{"compound": "a free-standing (-111) film of 6 cation layers cut from monoclinic (P21/c) Hf0.5Zr0.5O2", "system": "Hf and Zr in alternate planes, bare, doped with 1 N for O and 1 F for O per 44 Å² cell, dopants in the outermost cation layer", "method": "r2SCAN+rVV10", "remark": "not checked against measurements", "N substitution energy, HF and NH3 consumed and H2O produced [eV per N]": 0.995, "dopant-induced shift in the vacuum-level step ΔE_vac (dopant side minus far side) [eV]": -0.37}